Simulation summary

A 2D sheet of monoclinic copper nickel iodide CuNi3I8 [C2/m] (1 layer) was studied in PBE+D3(BJ), where its density of electronic states g(E) within roughly 0.2 eV on either side of the Fermi level equals 0.461 states/eV per atom, its spin polarization around the Fermi energy equals 35.60 % and its maximum local spin moment equals 1.176 μB.
Within PET-OMAD-S (machine-learned potential), tetragonal SnMg2SiN4(100) surface [I-4] (4.7 Å film) is found to have a γ_surf of 1.56 J/m^2.